Calculated properties

According to r2SCAN, CoSc6N4 (I4/mmm) has a crystal density of 4.39 g/cm³, an E_hull (compound itself excluded from the hull) of 0 meV atom⁻¹, a cohesion energy of 6.02 eV/atom and a DOS at E_F of 0.19 per eV per atom.
At the linear response in r2SCAN level, LiBe (Fd-3m) (spin-orbit: if heavy) shows an electron-phonon coupling constant λ of 0.54.
At the r2SCAN level, Rb2LiCu5Se6 (P-4m2) shows a formation energy from the elements of -0.62 eV/atom.
At the r2SCAN level, Sr4ThRh4Ge4H5F (I-4m2) shows a total magnetic moment per atom of 0.02 Bohr magnetons per atom.